Calculated properties

formula; system; theory; remark; harmonic wavenumber (intensity-weighted mean) [cm-1]
otherwise hydrogen-saturated 2×1 silicon (001) surface; "band of the Si-Ge stretch of GeH3 bonded to Si (mixed with the motion of the slab's own bonds; 2 modes per cell) at the reacting site after the step Ge2H6(g) → GeH3* + GeH3* (at the two atoms of one dimer (bare Si and bare Si)), 2.4 nm² cell"; DFT (PBEsol); "the product may have lower forms; less sure, as it couples to atoms that were held"; 402
amorphous SiO2 with 4.1 OH/nm²; band of the O-H stretch of OH bonded to Si (2 modes per cell), 1.5 nm² cell; rev-vdW-DF2; "such values missed their lab check in r2SCAN+rVV10; one small patch, and a learned potential made the glass"; 3716